## tetragonal Sn<sub>3</sub>AlSr [I4mm]
r2SCAN results
reflectance (450 nm): 66 %
reflectance (550 nm): 60 %
reflectance (633 nm): 60 %
reflectance (650 nm): 59 %

## Hf4GaC3 [P63/mmc]
r2SCAN results
reflectance (450 nm): 44 %
reflectance (550 nm): 50 %
reflectance (633 nm): 54 %
reflectance (650 nm): 53 %

## Sc2As [P-62m]
r2SCAN results
reflectance (450 nm): 33 %
reflectance (550 nm): 39 %
reflectance (633 nm): 50 %
reflectance (650 nm): 51 %

## 4H-RhBaO<sub>3</sub> [P6<sub>3</sub>/mmc]
r2SCAN results
reflectance (450 nm): 18 %
reflectance (550 nm): 23 %
reflectance (633 nm): 21 %
reflectance (650 nm): 20 %

## orthorhombic AuYCsTe<sub>3</sub> [Cmcm]
r2SCAN+rVV10 results
reflectance (450 nm): 28 %
reflectance (550 nm): 20 %
reflectance (633 nm): 16 %
reflectance (650 nm): 15 %

## tetragonal FeCr [P4/nmm]
r2SCAN results
reflectance (450 nm): 55 %
reflectance (550 nm): 57 %
reflectance (633 nm): 58 %
reflectance (650 nm): 58 %

## monoclinic Au<sub>4</sub>PdMg [C2/m]
r2SCAN results
reflectance (450 nm): 50 %
reflectance (550 nm): 56 %
reflectance (633 nm): 64 %
reflectance (650 nm): 65 %

## orthorhombic Zr<sub>2</sub>MgSc [Pmm2]
r2SCAN results
reflectance (450 nm): 54 %
reflectance (550 nm): 57 %
reflectance (633 nm): 59 %
reflectance (650 nm): 61 %

## TiW [I4/mmm]
r2SCAN results
reflectance (450 nm): 51 %
reflectance (550 nm): 50 %
reflectance (633 nm): 54 %
reflectance (650 nm): 55 %

## hexagonal Rh<sub>6</sub>MoV [P-6m2]
r2SCAN results
reflectance (450 nm): 74 %
reflectance (550 nm): 73 %
reflectance (633 nm): 69 %
reflectance (650 nm): 68 %

## PdGeTe4 [P2/m]
r2SCAN+rVV10 results
reflectance (450 nm): 78 %
reflectance (550 nm): 81 %
reflectance (633 nm): 82 %
reflectance (650 nm): 81 %

## monoclinic Mo<sub>3</sub>Dy<sub>2</sub>Si<sub>4</sub> [P2<sub>1</sub>/c]
r2SCAN results
reflectance (450 nm): 47 %
reflectance (550 nm): 48 %
reflectance (633 nm): 49 %
reflectance (650 nm): 49 %

## tetragonal AlPt<sub>5</sub>Mg<sub>4</sub> [P4/mmm]
r2SCAN results
reflectance (450 nm): 58 %
reflectance (550 nm): 58 %
reflectance (633 nm): 63 %
reflectance (650 nm): 63 %

## SrNiGa4 [Cmcm]
r2SCAN results
reflectance (450 nm): 62 %
reflectance (550 nm): 68 %
reflectance (633 nm): 71 %
reflectance (650 nm): 71 %

## monoclinic In<sub>3</sub>HgF<sub>3</sub> [P2<sub>1</sub>/m]
r2SCAN+rVV10 results
reflectance (450 nm): 48 %
reflectance (550 nm): 39 %
reflectance (633 nm): 38 %
reflectance (650 nm): 38 %

## ZnGa4 [P4/mmm]
r2SCAN results
reflectance (450 nm): 82 %
reflectance (550 nm): 84 %
reflectance (633 nm): 84 %
reflectance (650 nm): 84 %